DFT results

| Compound | Symmetry | Functional | Computed E_g (direct) [eV] |
|---|---|---|---|
| PdPtSe₄ | P2₁/c, #14 | HSE06 | 1.520 |